PuRu3C (space group Pm-3m), Hf substituting for Pu, 25% Hf | GGA-PBEsol (remark: doubtful) | lattice constant a 4.091 Å | ΔV/V (per-atom volumes) -1.159 %
orthorhombic MgTa2S4 (magnesium tantalum sulfide) (space group Imm2), Sb_S defect (4-fold site), 1 in 20 | HSE | calculated largest spacing between adjacent energy levels near the Fermi level 0.318 eV | calculated ε(lowest unoccupied) − ε(highest occupied) 0.000 eV
monoclinic ordered Ba0.75Sr1.25Bi2O5 (space group Pm) | MACE-MPA-0 (machine-learned potential) | formation enthalpy -2.1 eV per atom
MgInBr3 (space group Pnma), neutral In-on-Mg antisite, 40-atom cell, from the pure elements | r²SCAN | defect formation enthalpy ΔH_f 3.0 eV
Ti5O2 (titanium oxide), (001)-oriented film, about 8 Å thick, with V for the outermost Ti | rev-vdW-DF2 | electronic density of states near the Fermi level (within about 0.2 eV) 0.845 states/eV per atom
monoclinic NaLiMgTe2 (sodium lithium magnesium telluride) (space group Cm) | AFQMC | cohesive energy 2.986 eV per atom
triclinic ordered Al0.5Ga1.5SeSTe (space group P1) | HSE | mixing energy relative to Ga2SeSTe and Al2SeSTe in the Cc structure -3.334 meV atom⁻¹
Ba2AuO2Cl (space group R-3m) | SevenNet-0 (machine-learned potential) | polycrystalline shear modulus in the Voigt-Reuss-Hill approximation 12.03 GPa | Young's modulus E in the Hill approximation 33.10 GPa | C11 75.60 GPa | C12 38.52 GPa | C13 28.73 GPa | C33 61.50 GPa
hexagonal TiAl2 intermetallic (space group P63/mmc) | r²SCAN | calculated bandgap energy 0.0 eV
monoclinic RbAlSe2 (rubidium aluminum selenide) (space group C2/c) | HSE | calculated bandgap energy 3.6 eV
L1₁-ordered PtCu | r²SCAN | electronic density of states near the Fermi level (within about 0.4 eV) 0.479 states/eV per atom
monoclinic SrAgSbSe3 (space group P21/m) | GGA-PBEsol | mass density 5.980 g/cm³ | average nearest-neighbour interatomic distance 2.788 Å | lattice constant a 8.348 Å | b-axis length 4.145 Å | lattice parameter c 9.149 Å | β (conventional cell) 103.5 degrees
rhombohedral Co5Pd3 intermetallic (space group R3m), (11-20) slab, 3.9 Å film | GGA-PBEsol | electronic density of states near the Fermi level (within about 0.2 eV) 1.299 states/eV per atom | spin polarization near the Fermi level -76.69 % | maximum local spin moment 2.111 μ_B
W3Mo4 (space group I4/mmm), neutral W vacancy (next to 8 Mo), 35-atom cell, W-rich | r²SCAN | defect formation enthalpy ΔH_f 3.2 eV
hexagonal ordered MoSSe0.5Te0.5 (space group P-6m2), Se_S[0] defect (site 2 of 2), 36-atom cell | r2SCAN+D3(BJ) | average nearest-neighbor outward relaxation at the defect site 0.044 Å | maximum change in position of a host atom 0.048 Å
tetragonal Ir12CoRu2 intermetallic (space group I4/m) | BEEF-vdW | electronic density of states near the Fermi level (within about 0.4 eV) 1.020 states/eV per atom | spin polarization near the Fermi level -1.92 % | maximum local spin moment 1.343 μ_B